| formula | system | method | remark | binding energy of the solute–V_Ru pair at neighbouring sites (positive = bound) [eV] | migration barrier into a neighboring Ru vacancy [eV] |
|---|---|---|---|---|---|
| Ru-site Na in amorphous Ru50Ta50 | average over sites | PBEsol on r²SCAN geometries | not checked against measurements; a learned potential made the glass; only 1 site gave a value; sites were chosen for an easy hop of the host's atom | 0.33 | 0.13 |
| Ir on Ru's site in amorphous Ru50Ti50 | mean over sites | PBEsol on r²SCAN geometries | not checked against measurements; a learned potential made the glass; sites were chosen for an easy hop of the host's atom | 0.15 | 0.68 |